Within r2SCAN+rVV10, HgZn2Se3 (space group No. 9) is found to have a r2SCAN lattice thermal conductivity κL in the b direction at 300 K from the phonon Boltzmann equation of 1.23 W m-1 K-1, a c-axis lattice thermal conductivity at 300 K from the Boltzmann transport equation with r2SCAN of 1.64 W m-1 K-1, a phonon mean free path at 50% cumulative lattice thermal conductivity at 300 K (BTE, r2SCAN) of 23.1 nm, an isotopically pure average lattice thermal conductivity at 300 K (r2SCAN, BTE) of 1.46 W m-1 K-1, a four-phonon contribution to the total scattering rate of heat-carrying phonons at 300 K (BTE, r2SCAN) of 27.6 % and a highest principal lattice thermal conductivity (LTC) at 300 K from an r2SCAN phonon BTE calculation of 1.64 W m-1 K-1.